Q: What does DFT-r2SCAN give for Zn2BeWN4 (space group I-4)?
A: The total magnetic moment per atom is 0.00 μ_B/atom.

Task: estimate the DFT-r2SCAN result for ThFe3Co2 (space group P6/mmm).
Answer: total magnetic moment per atom 1.69 μ_B/atom